DFT-r2SCAN run on Na3Cu2IrO6 [C2/m] finished: me* (DOS) = 3.1 mₑ, conduction-band effective DOS at room temperature = 1.4e+20 cm⁻³, spacing of the two lowest conduction bands in the spin channel of the CBM = 0.20 eV, effective hole mass = 1.9 mₑ, DOS effective mass m*_DOS (holes) = 4.9 mₑ, effective valence band density of states (300 K) = 2.7e+20 cm⁻³
DFT-r2SCAN run on Ca4Bi2O9 [P-3c1] finished: me* (DOS) = 0.51 mₑ, conduction-band effective DOS at room temperature = 9.2e+18 cm⁻³, ΔE to next CB = 0.41 eV, effective hole mass = 3.9 mₑ, DOS effective mass m*_DOS (holes) = 7.4 mₑ, effective valence band density of states (300 K) = 5e+20 cm⁻³
r2SCAN+rVV10 run on CsTl4Cl5 [Immm] finished: me* (DOS) = 0.83 mₑ, conduction-band effective DOS at room temperature = 1.9e+19 cm⁻³, ΔE to next CB = 0.18 eV, effective hole mass = 0.89 mₑ, DOS effective mass m*_DOS (holes) = 1.5 mₑ, effective valence band density of states (300 K) = 4.5e+19 cm⁻³
r2SCAN+rVV10 run on HgCdS2 [Pnma] finished: me* (DOS) = 0.095 mₑ, conduction-band effective DOS at room temperature = 7.3e+17 cm⁻³, ΔE to next CB = 1.16 eV, effective hole mass = 0.68 mₑ, DOS effective mass m*_DOS (holes) = 1.4 mₑ, effective valence band density of states (300 K) = 4.3e+19 cm⁻³
r2SCAN+rVV10 run on Ca(NH3)2Cl2 [Imma] finished: me* (DOS) = 0.45 mₑ, conduction-band effective DOS at room temperature = 7.7e+18 cm⁻³, ΔE to next CB = 0.39 eV, effective hole mass = 1.7 mₑ, DOS effective mass m*_DOS (holes) = 2.0 mₑ, effective valence band density of states (300 K) = 7.2e+19 cm⁻³
r2SCAN+rVV10 run on C21H15NS2 [P-1] finished: me* (DOS) = 6.4 mₑ, conduction-band effective DOS at room temperature = 4.1e+20 cm⁻³, ΔE to next CB = 0.07 eV, effective hole mass = 3.1 mₑ, DOS effective mass m*_DOS (holes) = 3.1 mₑ, effective valence band density of states (300 K) = 1.4e+20 cm⁻³
r2SCAN+U run on ZrV(PO4)2 [C2/m] finished: me* (DOS) = 3.8 mₑ, conduction-band effective DOS at room temperature = 1.9e+20 cm⁻³, spacing of the two lowest conduction bands in the spin channel of the CBM = 0.29 eV, effective hole mass = 41 mₑ, DOS effective mass m*_DOS (holes) = 21 mₑ, effective valence band density of states (300 K) = 2.4e+21 cm⁻³
DFT-r2SCAN run on Ca2CuRh3O8 [Cm] finished: me* (DOS) = 6.6 mₑ, conduction-band effective DOS at room temperature = 4.2e+20 cm⁻³, spacing of the two lowest conduction bands in the spin channel of the CBM = 0.20 eV, effective hole mass = 4.4 mₑ, DOS effective mass m*_DOS (holes) = 4.7 mₑ, effective valence band density of states (300 K) = 2.6e+20 cm⁻³